First-principles data

formula & symmetry & theory & result \\
\hline
C$_{8}$H$_{4}$Cl$_{2}$S$_{8}$ & C2/m & r2SCAN+rVV10 & unscreened plasma frequency 0.70 eV; √⟨v_F²⟩ 1.99 ×10⁵ m/s; ρλ 219 ×10⁻¹⁶ Ω m²; lowest plasma frequency ω$_{p}$ 0.39 eV; largest principal plasma frequency 1.07 eV; ρλ product along the best axis 106 ×10⁻¹⁶ Ω m² \\
FePd$_{2}$ & I4/mmm & r2SCAN & unscreened plasma frequency 6.76 eV; √⟨v_F²⟩ 6.54 ×10⁵ m/s; ρλ 8.06 ×10⁻¹⁶ Ω m²; lowest plasma frequency ω$_{p}$ 5.86 eV; largest principal plasma frequency 7.16 eV; ρλ product along the best axis 6.62 ×10⁻¹⁶ Ω m² \\
SrCu$_{2}$Ga$_{2}$ & I4/mmm & r2SCAN & unscreened plasma frequency 6.14 eV; √⟨v_F²⟩ 7.85 ×10⁵ m/s; ρλ 10.7 ×10⁻¹⁶ Ω m²; lowest plasma frequency ω$_{p}$ 4.68 eV; largest principal plasma frequency 6.75 eV; ρλ product along the best axis 8.93 ×10⁻¹⁶ Ω m² \\
Ca2InSbAs & P21/m & r2SCAN+rVV10 & unscreened plasma frequency 4.10 eV; √⟨v_F²⟩ 10.6 ×10⁵ m/s; ρλ 32.4 ×10⁻¹⁶ Ω m²; lowest plasma frequency ω$_{p}$ 0.66 eV; largest principal plasma frequency 5.19 eV; ρλ product along the best axis 20.3 ×10⁻¹⁶ Ω m² \\
Pd4Cu2Zn3 & P-3m1 & r2SCAN & unscreened plasma frequency 5.97 eV; √⟨v_F²⟩ 8.52 ×10⁵ m/s; ρλ 12.2 ×10⁻¹⁶ Ω m²; lowest plasma frequency ω$_{p}$ 4.93 eV; largest principal plasma frequency 6.42 eV; ρλ product along the best axis 11.0 ×10⁻¹⁶ Ω m² \\
Ag$_{2}$V$_{3}$SeS$_{6}$ & Amm2 & r2SCAN & unscreened plasma frequency 0.37 eV; √⟨v_F²⟩ 1.81 ×10⁵ m/s; ρλ 849 ×10⁻¹⁶ Ω m²; lowest plasma frequency ω$_{p}$ 0.21 eV; largest principal plasma frequency 0.55 eV; ρλ product along the best axis 503 ×10⁻¹⁶ Ω m² \\
Sr$_{2}$PdAmO$_{6}$ & P2$_{1}$/c & r2SCAN & unscreened plasma frequency 0.31 eV; √⟨v_F²⟩ 1.51 ×10⁵ m/s; ρλ 982 ×10⁻¹⁶ Ω m²; lowest plasma frequency ω$_{p}$ 0.18 eV; largest principal plasma frequency 0.41 eV; ρλ product along the best axis 658 ×10⁻¹⁶ Ω m² \\
Ce$_{2}$Ni$_{3}$CuSi$_{4}$ & P$\bar{4}$m2 & r2SCAN & unscreened plasma frequency 2.78 eV; √⟨v_F²⟩ 2.79 ×10⁵ m/s; ρλ 20.7 ×10⁻¹⁶ Ω m²; lowest plasma frequency ω$_{p}$ 2.03 eV; largest principal plasma frequency 3.09 eV; ρλ product along the best axis 17.4 ×10⁻¹⁶ Ω m² \\
La3Ag3Au2 & P-62m & r2SCAN & unscreened plasma frequency 3.47 eV; √⟨v_F²⟩ 3.84 ×10⁵ m/s; ρλ 17.2 ×10⁻¹⁶ Ω m²; lowest plasma frequency ω$_{p}$ 3.35 eV; largest principal plasma frequency 3.70 eV; ρλ product along the best axis 14.8 ×10⁻¹⁶ Ω m² \\
Sc2Au3Ga5 & Cmc21 & r2SCAN & unscreened plasma frequency 3.47 eV; √⟨v_F²⟩ 5.70 ×10⁵ m/s; ρλ 24.4 ×10⁻¹⁶ Ω m²; lowest plasma frequency ω$_{p}$ 2.26 eV; largest principal plasma frequency 4.82 eV; ρλ product along the best axis 12.4 ×10⁻¹⁶ Ω m² \\
MnRhCuSn & F$\bar{4}$3m & r2SCAN & unscreened plasma frequency 6.28 eV; √⟨v_F²⟩ 7.28 ×10⁵ m/s; ρλ 9.47 ×10⁻¹⁶ Ω m²; current spin polarisation P 41 % \\
UAuSi & P-6m2 & r2SCAN & unscreened plasma frequency 2.33 eV; √⟨v_F²⟩ 2.48 ×10⁵ m/s; ρλ 23.4 ×10⁻¹⁶ Ω m²; lowest plasma frequency ω$_{p}$ 1.81 eV; largest principal plasma frequency 3.12 eV; ρλ product along the best axis 13.8 ×10⁻¹⁶ Ω m² \\
Y6AuIn5 & Cmmm & r2SCAN & unscreened plasma frequency 2.86 eV; √⟨v_F²⟩ 3.40 ×10⁵ m/s; ρλ 23.8 ×10⁻¹⁶ Ω m²; lowest plasma frequency ω$_{p}$ 2.80 eV; largest principal plasma frequency 2.90 eV; ρλ product along the best axis 23.2 ×10⁻¹⁶ Ω m² \\
CaMgAuAl & Cmc2$_{1}$ & r2SCAN & unscreened plasma frequency 4.52 eV; √⟨v_F²⟩ 6.47 ×10⁵ m/s; ρλ 16.6 ×10⁻¹⁶ Ω m²; lowest plasma frequency ω$_{p}$ 3.70 eV; largest principal plasma frequency 5.11 eV; ρλ product along the best axis 13.5 ×10⁻¹⁶ Ω m² \\
Ti$_{3}$TaCo$_{4}$ & R$\bar{3}$m & r2SCAN & unscreened plasma frequency 3.87 eV; √⟨v_F²⟩ 3.31 ×10⁵ m/s; ρλ 12.3 ×10⁻¹⁶ Ω m²; lowest plasma frequency ω$_{p}$ 3.82 eV; largest principal plasma frequency 3.90 eV; ρλ product along the best axis 12.3 ×10⁻¹⁶ Ω m² \\
YCoAl$_{4}$ & Cmcm & r2SCAN & unscreened plasma frequency 4.26 eV; √⟨v_F²⟩ 6.05 ×10⁵ m/s; ρλ 17.2 ×10⁻¹⁶ Ω m²; lowest plasma frequency ω$_{p}$ 2.52 eV; largest principal plasma frequency 5.17 eV; ρλ product along the best axis 11.3 ×10⁻¹⁶ Ω m² \\
Sc$_{2}$VInN & P4/mmm & r2SCAN & unscreened plasma frequency 2.34 eV; √⟨v_F²⟩ 3.10 ×10⁵ m/s; ρλ 28.7 ×10⁻¹⁶ Ω m²; lowest plasma frequency ω$_{p}$ 2.32 eV; largest principal plasma frequency 2.39 eV; ρλ product along the best axis 25.7 ×10⁻¹⁶ Ω m² \\
Sr$_{2}$Cu$_{3}$AlGe$_{4}$ & P$\bar{4}$m2 & r2SCAN & unscreened plasma frequency 4.41 eV; √⟨v_F²⟩ 6.84 ×10⁵ m/s; ρλ 18.7 ×10⁻¹⁶ Ω m²; lowest plasma frequency ω$_{p}$ 2.36 eV; largest principal plasma frequency 5.14 eV; ρλ product along the best axis 14.3 ×10⁻¹⁶ Ω m² \\
Ba$_{2}$Mg$_{6}$PdGa & R$\bar{3}$m & r2SCAN & unscreened plasma frequency 2.57 eV; √⟨v_F²⟩ 4.07 ×10⁵ m/s; ρλ 31.0 ×10⁻¹⁶ Ω m²; lowest plasma frequency ω$_{p}$ 2.30 eV; largest principal plasma frequency 2.70 eV; ρλ product along the best axis 28.3 ×10⁻¹⁶ Ω m² \\
La2Cu2As3O & P21/m & r2SCAN & unscreened plasma frequency 2.41 eV; √⟨v_F²⟩ 2.98 ×10⁵ m/s; ρλ 27.2 ×10⁻¹⁶ Ω m²; lowest plasma frequency ω$_{p}$ 0.75 eV; largest principal plasma frequency 2.96 eV; ρλ product along the best axis 18.8 ×10⁻¹⁶ Ω m² \\
TaMnAl & Imma & r2SCAN & unscreened plasma frequency 1.94 eV; √⟨v_F²⟩ 3.07 ×10⁵ m/s; ρλ 42.2 ×10⁻¹⁶ Ω m²; lowest plasma frequency ω$_{p}$ 1.79 eV; largest principal plasma frequency 2.06 eV; ρλ product along the best axis 37.2 ×10⁻¹⁶ Ω m² \\
CrTi$_{2}$Te$_{6}$ & C2/m & r2SCAN+rVV10 & unscreened plasma frequency 2.53 eV; √⟨v_F²⟩ 5.34 ×10⁵ m/s; ρλ 43.5 ×10⁻¹⁶ Ω m²; lowest plasma frequency ω$_{p}$ 1.76 eV; largest principal plasma frequency 3.24 eV; ρλ product along the best axis 26.3 ×10⁻¹⁶ Ω m² \\
ZnNb$_{6}$Te$_{8}$ & P$\bar{3}$ & r2SCAN & unscreened plasma frequency 1.72 eV; √⟨v_F²⟩ 2.46 ×10⁵ m/s; ρλ 45.0 ×10⁻¹⁶ Ω m²; lowest plasma frequency ω$_{p}$ 0.85 eV; largest principal plasma frequency 2.73 eV; ρλ product along the best axis 18.1 ×10⁻¹⁶ Ω m² \\
La$_{3}$Pt$_{2}$Al$_{9}$ & Immm & r2SCAN & unscreened plasma frequency 3.13 eV; √⟨v_F²⟩ 4.45 ×10⁵ m/s; ρλ 23.9 ×10⁻¹⁶ Ω m²; lowest plasma frequency ω$_{p}$ 2.39 eV; largest principal plasma frequency 3.45 eV; ρλ product along the best axis 19.7 ×10⁻¹⁶ Ω m² \\
VFe2Pd8 & C2/m & r2SCAN & unscreened plasma frequency 3.35 eV; √⟨v_F²⟩ 3.19 ×10⁵ m/s; ρλ 18.5 ×10⁻¹⁶ Ω m²; lowest plasma frequency ω$_{p}$ 3.09 eV; largest principal plasma frequency 3.72 eV; ρλ product along the best axis 16.7 ×10⁻¹⁶ Ω m² \\
Ba$_{4}$Ag$_{5}$Au$_{2}$ & P2/m & r2SCAN & unscreened plasma frequency 2.17 eV; √⟨v_F²⟩ 5.04 ×10⁵ m/s; ρλ 60.8 ×10⁻¹⁶ Ω m²; lowest plasma frequency ω$_{p}$ 1.56 eV; largest principal plasma frequency 2.86 eV; ρλ product along the best axis 38.1 ×10⁻¹⁶ Ω m² \\
YSc$_{5}$Sb$_{6}$ & C2/m & r2SCAN+rVV10 & unscreened plasma frequency 2.60 eV; √⟨v_F²⟩ 6.94 ×10⁵ m/s; ρλ 51.4 ×10⁻¹⁶ Ω m²; lowest plasma frequency ω$_{p}$ 2.55 eV; largest principal plasma frequency 2.64 eV; ρλ product along the best axis 49.9 ×10⁻¹⁶ Ω m² \\
α-CaGe$_{2}$ & - & r2SCAN & unscreened plasma frequency 1.49 eV; √⟨v_F²⟩ 4.50 ×10⁵ m/s; ρλ 112 ×10⁻¹⁶ Ω m²; lowest plasma frequency ω$_{p}$ 1.42 eV; largest principal plasma frequency 1.53 eV; ρλ product along the best axis 102 ×10⁻¹⁶ Ω m² \\
WNi$_{4}$Pd & F$\bar{4}$3m & r2SCAN & unscreened plasma frequency 3.29 eV; √⟨v_F²⟩ 2.50 ×10⁵ m/s; ρλ 12.0 ×10⁻¹⁶ Ω m²; current spin polarisation P 5 % \\
Y$_{2}$NiRh$_{2}$Si$_{3}$ & Amm2 & r2SCAN & unscreened plasma frequency 4.01 eV; √⟨v_F²⟩ 5.17 ×10⁵ m/s; ρλ 16.6 ×10⁻¹⁶ Ω m²; lowest plasma frequency ω$_{p}$ 3.42 eV; largest principal plasma frequency 4.73 eV; ρλ product along the best axis 14.1 ×10⁻¹⁶ Ω m² \\
La$_{2}$Pd$_{2}$Ge & C2/c & r2SCAN & unscreened plasma frequency 1.50 eV; √⟨v_F²⟩ 2.98 ×10⁵ m/s; ρλ 71.7 ×10⁻¹⁶ Ω m²; lowest plasma frequency ω$_{p}$ 1.02 eV; largest principal plasma frequency 1.91 eV; ρλ product along the best axis 46.8 ×10⁻¹⁶ Ω m² \\
SrCaMg$_{4}$Pt$_{2}$ & Amm2 & r2SCAN & unscreened plasma frequency 4.28 eV; √⟨v_F²⟩ 5.42 ×10⁵ m/s; ρλ 17.2 ×10⁻¹⁶ Ω m²; lowest plasma frequency ω$_{p}$ 3.24 eV; largest principal plasma frequency 5.44 eV; ρλ product along the best axis 12.6 ×10⁻¹⁶ Ω m² \\